DFT results

When the etch step *SbH + HCl(g) → Cl (on 1 Ga) + *SbH-H (HCl splitting its H-Cl bond; once the site has reacted with 1 HCl) on clean GaSb(110) surface (1.58 nm² slab model) is calculated with r2SCAN+rVV10 (remark: charges from the smooth valence density), the total Bader charge of the atoms that came from the gas (at the transition state) is -0.44 e and the total Bader charge of the atoms that came from the gas (with the products adsorbed) is -0.92 e.